{"formula": "WScN₃ (010) surface", "sg": "P2₁/m", "case": "thickness t = 6.9 Å", "xc": "TM", "electron affinity [eV]": 2.95}
{"formula": "TlHfS2F", "sg": "P21/m", "case": "(010) surface, 12.7 Å film", "xc": "r²SCAN", "electron affinity [eV]": 4.24}
{"formula": "Ga₄ZnAs₄S (11-20) surface", "sg": "R3m", "case": "thickness t = 6.0 Å", "xc": "HSE", "electron affinity [eV]": 4.49}
{"formula": "BiSb₂GaSe₆", "case": "nanosheet", "xc": "DFT-LDA", "electron affinity [eV]": 5.04}
{"formula": "silver metagermanate (100) surface", "sg": "Cmc2₁", "case": "thickness t = 14.5 Å", "xc": "r²SCAN", "electron affinity [eV]": 5.23}
{"formula": "FeCaO₂Cl (100) surface", "sg": "C2/m", "case": "thickness t = 14.1 Å", "xc": "r²SCAN", "remark": "not the ground state", "electron affinity [eV]": 5.10}
{"formula": "SrNa₂O₂ (11-20) surface", "sg": "P-3m1", "case": "thickness t = 9.4 Å", "xc": "r2SCAN+D3(BJ)-ATM", "electron affinity [eV]": 1.39}
{"formula": "ZrTeS₄", "case": "nanosheet", "xc": "DFT-LDA", "electron affinity [eV]": 5.13}
{"formula": "Li₅NBr₂ (010) surface", "sg": "Immm", "case": "thickness t = 9.0 Å", "xc": "r²SCAN", "electron affinity [eV]": 1.51}
{"formula": "baryte-type cesium permanganate (001) surface", "case": "thickness t = 4.0 Å", "xc": "r2SCAN+rVV10", "electron affinity [eV]": 5.00}
{"formula": "Pb₃Mg₂S₃Se₂ (11-20) surface", "sg": "R-3m", "case": "thickness t = 6.0 Å", "xc": "GGA-PBEsol", "electron affinity [eV]": 4.37}
{"formula": "BeHgS2", "sg": "Pna21", "case": "(100) surface, 16.0 Å film", "xc": "GGA-PBEsol", "electron affinity [eV]": 4.33}